* Bi2Ba3F in Cmcm: HSE06 hybrid DFT computed band gap in the presence of spin-orbit coupling 0.00 eV
* Hf3Zr3IrSb2 in P-62m, 121Sb Mössbauer spectrum: r2SCAN meta-GGA δ(Sb) relative to InSb 2.24 mm/s, Sb Mössbauer quadrupole coupling constant e²qQ 0.48 mm/s, antimony electric field gradient (Vzz) -1.10 ×10²¹ V/m², electric field gradient asymmetry η at the antimony nucleus 0.00
* HfNiP in Pnma: r2SCAN meta-GGA CIELAB lightness 75, color coordinate a* 2, b* coordinate in CIELAB colour space 5, metric chroma C*ab 5
* Tl2Zn(SO4)2·6H2O in P21/c: r2SCAN meta-GGA computed band-gap energy 5.13 eV